We ran PET-MAD-S 1.6 (machine-learned potential) on In4AlAs5 (Imm2, No. 44) and found that its shear modulus (Hill average) is 27.73 GPa, its Young's modulus (Hill average) is 71.71 GPa, its Poisson's ratio (Hill average) is 0.293, its Vickers hardness (empirical estimate) is 4.187 GPa, its longitudinal speed of sound in a polycrystal is 4.246 km/s and its transverse speed of sound in a polycrystal is 2.297 km/s. When MgY3O (Pm-3m, No. 221) is calculated with SCAN (remark: doubtful: it includes the strain energy of another functional's geometry), the energy of formation is -1.4 eV per atom. When Nb6C2ON3 (Cm, No. 8) (biaxially strained by -1.2% in the (001) plane) is calculated with GGA-PBEsol, the density of states within about 0.4 eV of the Fermi level is 0.155 states/eV per atom, the energy relative to the unstrained cell is 5.832 meV/atom and the mean in-plane stress, positive in tension is -6.984 GPa. When Ti2ZnAl (I4/mmm) is calculated with LDA, the volume is 15 Å³ per atom. We ran r²SCAN on NiAs-type CrS (in the NbS lattice) (remark: doubtful) and found that its lowest optical phonon at the zone centre (negative if imaginary) is 114.7 cm⁻¹. We ran PET-OMat-S (machine-learned potential) on KRhS2 (R-3m) and found that its elastic constant C11 is 81.24 GPa, its elastic constant C12 is 31.31 GPa, its elastic constant C13 is 26.22 GPa, its elastic constant C33 is 128.0 GPa and its elastic constant C44 is -23.03 GPa. We ran r²SCAN on YCuAg (C2/m, No. 12) and found that its electron-phonon coupling constant λ is 0.286 and its electrons' mean free path at 300 K is 9.270 nm. We ran vdW-DF3-opt1 on KNa4CuO2Se (P4/mmm) and found that its volume is 20 Å³ per atom. We ran PET-MAD-S 1.6 (machine-learned potential) on phenacite-type Ge3N4 and found that its mean lattice thermal conductivity at 300 K is 55.28 W/(m K), its lattice thermal conductivity across the c axis at 300 K is 33.19 W/(m K), its lattice thermal conductivity along the c axis at 300 K is 99.45 W/(m K) and its mean lattice thermal conductivity at 300 K with a single isotope of each element is 64.50 W/(m K). We ran r²SCAN on SrGeSSe (P4/mmm, No. 123) and found that its density is 4.374 g/cm³, its mean distance to the nearest neighbour is 2.903 Å, its lattice constant a is 4.212 Å, its lattice constant c is 5.806 Å and its mean distance from the Ge site to its 6 nearest neighbours is 2.953 Å. When SrInZn2Ga (Imm2, No. 44) is calculated with GGA-PBEsol (remark: without LO-TO splitting), the top optical phonon is 210 cm⁻¹. We ran rVV10 on ZrPt2S2Te4 (P3m1, No. 156) (biaxially strained by +2.25% in the (0001) plane, cell otherwise fixed) (remark: without LO-TO splitting) and found that its top optical phonon is 263 cm⁻¹.